| Formula | Space group | System | Method | Remark | Result | observed |
|---|---|---|---|---|---|---|
| AlTaO4 | Pbcn | neutral H interstitial, 48-atom cell, from the pure elements | revPBE | doubtful: it includes the strain energy of another functional's geometry | E_f 1.51 eV | - |
| rhombohedral PbBi2Te4 | No. 160 | neutral Bi antisite on the Pb site, supercell of 28 atoms | rev-vdW-DF2 | doubtful: the k-points may have missed a band edge, or a crossing of bands | theoretical largest gap near EF 0.279 eV | undoped PbBi2Te4 (phase not stated): band gap = 0.2 eV (approximate) |
| rhombohedral Al3Ni2 | No. 166 | Cu-on-Ni substitution, 25% Cu doping | PBEsol | - | DOS within ~0.4 eV of EF 0.593 states/eV per atom | - |
| trigonal MgAl2Si2(11-20) surface | No. 164 | film 6.1 angstroms in thickness | PBEsol | - | surface energy per unit area 1.03 J m⁻² | - |
| FePd | R-3m | (11-20) surface, 6.7 Å film | PBEsol | - | surface energy per unit area 2.04 J m⁻² | - |
| trigonal Cs2HfF6 (cesium hexafluorohafnate) | No. 147 | neutral F vacancy, supercell of 27 atoms | revPBE | - | net spin magnetisation per cell 1 μB; maximum spin magnetic moment on a single atom 0.213 μB | - |
| scheelite lanthanum niobate | - | - | optB88-vdW | doubtful: it includes the strain energy of another functional's geometry | ΔEf -3.48 eV per atom | - |
| rhombohedral InAg3O2 | No. 166 | - | PBE | - | volume per atom 20.1 Å³ per atom | - |
| ε-FeSi-type nickel monosilicide(001) surface | - | film 11.2 angstroms in thickness | PBEsol | - | electron work function 4.77 eV | NiSi (Pnma): work function = 4.84 eV (approximate value) |
| cubic AlIn3Sb4 | No. 215 | - | PBE | - | AlSb–InSb mixing energy (F-43m endmembers as reference) 7.864 meV/atom | - |
| Nb2AlC MAX phase(10-10) surface | - | film 10.8 angstroms in thickness | r2SCAN | - | DOS within ~0.2 eV of EF 0.548 states/eV per atom | - |
| tetragonal WMo3Ge4Si4 | No. 99 | Bi-on-Si substitution (next to 3 Ge, 3 Mo, 2 Si and 2 W), site fraction 1/8 | revTPSS | doubtful: it includes the strain energy of another functional's geometry | substitutional energy 3.44 eV | - |